First-principles data

Within PBEsol, trigonal Nb₄Si₂CN in #164 is found to have an elastic constant C33 of 324.6 GPa, an elastic constant C44 of 189.7 GPa, a Poisson's ratio (Hill average) of 0.298, a longitudinal speed of sound in a polycrystal of 7.209 km/s, a transverse speed of sound in a polycrystal of 3.870 km/s and an elastic Debye temperature of 539.8 K.

Within PBEsol, chalcopyrite zinc tin phosphide in #122 is found to have an elastic constant C33 of 110.7 GPa, an elastic constant C44 of 53.50 GPa, a Poisson's ratio (Hill average) of 0.265, a longitudinal speed of sound in a polycrystal of 5.269 km/s, a transverse speed of sound in a polycrystal of 2.980 km/s and an elastic Debye temperature of 350.6 K. Experiment gives it a Debye temperature of 352 K (chalcopyrite).

tetragonal titanium dihydride was studied in LDA, where its elastic constant C33 equals 177.7 GPa, its elastic constant C44 equals 22.26 GPa, its Poisson's ratio (Hill average) equals 0.419, its longitudinal speed of sound in a polycrystal equals 6.946 km/s, its transverse speed of sound in a polycrystal equals 2.589 km/s and its elastic Debye temperature equals 461.8 K.

Within PBEsol, tetragonal HfZrNb₂N₄ in #119 is found to have an elastic constant C33 of 677.7 GPa, an elastic constant C44 of 85.23 GPa, a Poisson's ratio (Hill average) of 0.294, a longitudinal speed of sound in a polycrystal of 7.176 km/s, a transverse speed of sound in a polycrystal of 3.873 km/s and an elastic Debye temperature of 578.1 K.

Within PBEsol, delafossite copper gallium oxide in #166 (at 10 GPa) is found to have an elastic constant C33 of 596.6 GPa, an elastic constant C44 of 22.66 GPa and a Poisson's ratio (Hill average) of 0.367.

Within PBEsol, tetragonal Mo₂RhAl₅ in #123 is found to have an elastic constant C33 of 242.0 GPa, an elastic constant C44 of 88.55 GPa, a Poisson's ratio (Hill average) of 0.317, a longitudinal speed of sound in a polycrystal of 6.434 km/s, a transverse speed of sound in a polycrystal of 3.328 km/s and an elastic Debye temperature of 452.6 K.

tetragonal InGaN₂ in #115 was studied in PBEsol, where its elastic constant C33 equals 220.1 GPa, its elastic constant C44 equals 104.5 GPa, its Poisson's ratio (Hill average) equals 0.300, its Vickers hardness (empirical estimate) equals 11.07 GPa, its longitudinal speed of sound in a polycrystal equals 6.216 km/s and its transverse speed of sound in a polycrystal equals 3.322 km/s.

ZrAl2 in P6/mmm was studied in PBEsol, where its elastic constant C33 equals 178.7 GPa, its elastic constant C44 equals 85.80 GPa, its Poisson's ratio (Hill average) equals 0.240, its longitudinal speed of sound in a polycrystal equals 6.778 km/s, its transverse speed of sound in a polycrystal equals 3.965 km/s and its elastic Debye temperature equals 502.1 K.

BAlSb2 in R3m was studied in PBEsol, where its elastic constant C33 equals 162.8 GPa, its elastic constant C44 equals 34.86 GPa, its Poisson's ratio (Hill average) equals 0.256, its Vickers hardness (empirical estimate) equals 5.888 GPa, its longitudinal speed of sound in a polycrystal equals 4.887 km/s and its transverse speed of sound in a polycrystal equals 2.798 km/s.

hexagonal lanthanum(III) chloride in #176 was studied in PBEsol, where its elastic constant C33 equals 73.75 GPa, its elastic constant C44 equals 26.56 GPa, its Poisson's ratio (Hill average) equals 0.277, its longitudinal speed of sound in a polycrystal equals 3.948 km/s, its transverse speed of sound in a polycrystal equals 2.191 km/s and its elastic Debye temperature equals 246.1 K. Experiment gives it a Debye temperature of 118.7 K (calorimetric, from heat capacity at low temperature).

Within PBEsol, hexagonal NbTaRuC in #187 is found to have an elastic constant C33 of 493.2 GPa, an elastic constant C44 of 67.91 GPa, a Poisson's ratio (Hill average) of 0.336, a longitudinal speed of sound in a polycrystal of 5.802 km/s, a transverse speed of sound in a polycrystal of 2.881 km/s and an elastic Debye temperature of 404.1 K.

rhombohedral Nb₃CN in #160 was studied in PBEsol, where its elastic constant C33 equals 406.0 GPa, its elastic constant C44 equals 102.8 GPa, its Drude plasma energy (mean over directions) equals 5.233 eV, its Drude plasma energy (in the basal plane) equals 5.211 eV, its Drude plasma energy (along c) equals 5.277 eV and its resistivity times mean free path, ρλ (mean over directions) equals 8.819 10⁻¹⁶ Ω m².

tetragonal potassium tetrabromoplatinate in #123 was studied in PBEsol, where its elastic constant C33 equals 19.81 GPa, its elastic constant C44 equals 5.96 GPa, its Poisson's ratio (Hill average) equals 0.263, its longitudinal speed of sound in a polycrystal equals 2.252 km/s, its transverse speed of sound in a polycrystal equals 1.276 km/s and its elastic Debye temperature equals 131.5 K.

Within PBEsol, trigonal calcium bismuthide in #164 is found to have an elastic constant C33 of 31.69 GPa, an elastic constant C44 of 21.99 GPa, a Poisson's ratio (Hill average) of 0.308, a longitudinal speed of sound in a polycrystal of 3.132 km/s, a transverse speed of sound in a polycrystal of 1.651 km/s and an elastic Debye temperature of 169.9 K.

rhombohedral ScAlN₂ in #166 ((0001) in-plane biaxial strain of -2.4%) was studied in PBEsol, where its elastic constant C33 equals 580.1 GPa, its elastic constant C44 equals 161.3 GPa, its energy relative to the unstrained cell equals 21.14 meV/atom, its mean in-plane stress, positive in tension equals -15.02 GPa, its Poisson's ratio (Hill average) equals 0.222 and its longitudinal speed of sound in a polycrystal equals 10.84 km/s.

Within r2SCAN, tetragonal HfTiC₂ in #123 is found to have an elastic constant C33 of 522.4 GPa, an elastic constant C44 of 183.6 GPa, a Drude plasma energy (mean over directions) of 3.586 eV, a Drude plasma energy (in the basal plane) of 3.521 eV, a Drude plasma energy (along c) of 3.713 eV and a resistivity times mean free path, ρλ (mean over directions) of 26.80 10⁻¹⁶ Ω m².

alpha-beryllia was studied in PBEsol, where its elastic constant C33 equals 476.3 GPa, its elastic constant C44 equals 137.0 GPa, its Poisson's ratio (Hill average) equals 0.215, its longitudinal speed of sound in a polycrystal equals 11.86 km/s, its transverse speed of sound in a polycrystal equals 7.146 km/s and its elastic Debye temperature equals 1237 K. In experiments on BeO (P63mc), the C33 is 494 GPa (bromellite), the C44 is 148 GPa (bromellite), the Poisson's ratio is 0.26 (ceramic), the longitudinal speed of sound is 11636 m/s (ceramic, 99.5% pure, density 2.86 g/cm3, goniometric acoustic velocity), the transverse speed of sound is 7.11 km/s (isotropic average) and the Debye temperature is 1173 K (approximate).

Within PBEsol, tetragonal Ti₂NbCN₂ in #139 is found to have an elastic constant C33 of 689.1 GPa, an elastic constant C44 of 170.6 GPa, a Drude plasma energy (mean over directions) of 6.442 eV, a Drude plasma energy (in the basal plane) of 7.322 eV, a resistivity times mean free path, ρλ (mean over directions) of 8.383 10⁻¹⁶ Ω m² and a resistivity times mean free path, ρλ (in the basal plane) of 6.580 10⁻¹⁶ Ω m².

Within PBEsol, polar lithium osmate is found to have an elastic constant C33 of 254.2 GPa, an elastic constant C44 of 116.9 GPa, a Poisson's ratio (Hill average) of 0.281, a longitudinal speed of sound in a polycrystal of 5.881 km/s, a transverse speed of sound in a polycrystal of 3.244 km/s and an elastic Debye temperature of 504.1 K.

rhombohedral PbCdSe₂ in #166 was studied in LDA, where its elastic constant C33 equals 93.20 GPa, its elastic constant C44 equals 34.79 GPa, its Poisson's ratio (Hill average) equals 0.314, its longitudinal speed of sound in a polycrystal equals 3.603 km/s, its transverse speed of sound in a polycrystal equals 1.874 km/s and its elastic Debye temperature equals 215.2 K.

rhombohedral KInS₂ in #166 was studied in PBEsol, where its elastic constant C33 equals 79.58 GPa, its elastic constant C44 equals 25.58 GPa, its Poisson's ratio (Hill average) equals 0.274, its longitudinal speed of sound in a polycrystal equals 4.640 km/s, its transverse speed of sound in a polycrystal equals 2.588 km/s and its elastic Debye temperature equals 299.4 K.